Computed values

the CoNi5(101) surface (P4/mmm) (9.5 Å film) was studied in PBEsol, where its net magnetic moment μ equals 0.84 Bohr magnetons per atom. Within r2SCAN+SOC, the (100) surface of Sr3BiS4 (I4/mmm) (12.0 Å film) is found to have a calculated bandgap energy of 0.00 eV. Within PET-OMAD-S (machine-learned potential), Na2CdBr3Cl (Amm2) is found to have a formation enthalpy of -1.41 eV/atom. Bi2As2Se4TeS (P2/m) was studied in rev-vdW-DF2 (remark: doubtful: the gap is so narrow that the bands may be inverted), where its mh* (harmonic average over directions) equals 0.240 m₀. Within HSE06, Br substituting for P in chalcopyrite ZnSnP2 (I-42d) (1 in 16) (remark: doubtful: this method may have relaxed the cell to another structure than the given one) is found to have an energy of substitution of 1.08 eV. Y3Cu2 (Cmmm) was studied in PBEsol, where its Debye temperature ΘD from the average sound velocity equals 227.7 K. Within BLYP, the (11-20) surface of CdZn2S3 (R3m) (7.8 Å film) is found to have a valence band maximum below the vacuum level of 5.66 eV. Within rVV10, a two-dimensional (2D) nanosheet of thiodithiazyl dichloride (P21) (1 layer) (remark: doubtful) is found to have a valence band maximum below the vacuum level of 6.16 eV.